Computed values

DFT (r2SCAN) run on LaSnBi2 [P4/mmm], neutral Sn interstitial, 32-atom cell finished: DOS within ~0.4 eV of E_F = 0.495 states/eV per atom
MS-B86bl run on Ti4AgC3 [P63/mmc, #194] finished: DOS within ~0.4 eV of E_F = 0.431 states/eV per atom
DFT (r2SCAN) run on Ca2BN [C2/m, #12], neutral calcium vacancy (3-fold site), 24-atom host supercell finished: DOS within ~0.4 eV of E_F = 0.310 states/eV per atom
AM05 run on Sn3Ge7Si2 [Cm, #8], arsenic on the germanium site (site 3 of 7), on 1 of 21 sublattice sites finished: DOS within ~0.4 eV of E_F = 0.164 states/eV per atom
hybrid DFT (HSE06) run on Ti4Ir3 [P-1, #2] finished: DOS within ~0.4 eV of E_F = 0.454 states/eV per atom
DFT (LDA) run on Zr6IrTe2 [P-62m, #189] finished: DOS within ~0.4 eV of E_F = 0.741 states/eV per atom
DFT (LDA) run on ZrCrB [P4/nmm, #129], neutral native boron interstitial, 24-atom host supercell finished: DOS within ~0.4 eV of E_F = 0.527 states/eV per atom
HSE12s run on Cr3Si-type Nb3Al, cadmium on the aluminum site, doped with 6.25% cadmium finished: DOS within ~0.4 eV of E_F = 0.949 states/eV per atom
DFT (PBEsol) run on Ti2NiZn5 [I4/mmm] finished: DOS within ~0.4 eV of E_F = 0.638 states/eV per atom
LAK run on ordered Sn0.125Ge0.75Si0.125 [R3, #146], neutral tin vacancy, 32-atom host supercell finished: DOS within ~0.4 eV of E_F = 0.232 states/eV per atom
HSEsol run on D022 NbAl3 [I4/mmm, #139] finished: DOS within ~0.4 eV of E_F = 0.125 states/eV per atom
DFT (PBEsol) run on hexagonal Ti5Si3, carbon on the silicon site, on 1 of 12 sublattice sites finished: DOS within ~0.4 eV of E_F = 0.704 states/eV per atom
DFT (LDA) run on K2VBr6 [Fm-3m, #225], neutral vanadium vacancy, 36-atom host supercell finished: DOS within ~0.4 eV of E_F = 0.927 states/eV per atom, spin polarization near the Fermi level = 21.75 %, total magnetic moment per cell = 2.018 μ_B, largest local magnetic moment (spin contribution) = 0.532 μ_B
vdW-DF-cx run on Hf3VZn8 [Cm, #8] finished: DOS within ~0.4 eV of E_F = 0.698 states/eV per atom, spin polarization near the Fermi level = -19.38 %, largest local magnetic moment (spin contribution) = 2.059 μ_B
vdW-DF2 run on Nb6MoCr [I4/mmm, #139], manganese on the chromium site, on 1 of 4 sublattice sites finished: DOS within ~0.4 eV of E_F = 1.100 states/eV per atom
DFT (r2SCAN) run on Sn2Si3 [Cm], neutral H interstitial, 30-atom cell finished: DOS within ~0.4 eV of E_F = 0.134 states/eV per atom
hybrid DFT (HSE06) run on Nb2Pd9Zn [P4/mmm], neutral Pd vacancy (site 2 of 4), 24-atom cell (remark: doubtful: the average over energy may be far from the value at the Fermi level itself, and can even change the other way) finished: DOS within ~0.4 eV of E_F = 0.376 states/eV per atom
hybrid DFT (HSE06) run on Ni2Fe2Pd3 [Cm, #8] finished: DOS within ~0.4 eV of E_F = 0.364 states/eV per atom, spin polarization near the Fermi level = -36.08 %, largest local magnetic moment (spin contribution) = 3.397 μ_B
hybrid DFT (HSE06) run on SrPdAgGe2 [I-4m2, #119] finished: DOS within ~0.4 eV of E_F = 0.356 states/eV per atom
DFT (r2SCAN) run on ordered LaSi0.125Ge0.875 [Cm, #8] finished: DOS within ~0.4 eV of E_F = 0.745 states/eV per atom, energy of mixing ΔE_mix (reference states: LaGe and LaSi, both in space group Cmcm) = 2.183 meV per atom
DFT (r2SCAN) run on ordered W0.625Mo0.375 [Pmm2, #25], neutral tungsten vacancy (site 1 of 5), 32-atom host supercell finished: DOS within ~0.4 eV of E_F = 0.502 states/eV per atom
r2SCAN+D3(BJ)-ATM run on Hf2ZrIrAu2Al3 [Amm2], Nb substituting for Zr, 1 in 4 finished: DOS within ~0.4 eV of E_F = 0.464 states/eV per atom
DFT (PBEsol) run on ScPdAg [Cmcm, #63], neutral scandium vacancy, 36-atom host supercell finished: DOS within ~0.4 eV of E_F = 0.468 states/eV per atom
DFT (r2SCAN) run on Sc5Co2Ag [Fmmm, #69], cadmium on the silver site, on 1 of 4 sublattice sites finished: DOS within ~0.4 eV of E_F = 0.951 states/eV per atom